DFT results

According to WC, monoclinic TaZrSi2 (P2_1/m, No. 11) has a V/N of 16.2 Å3/atom.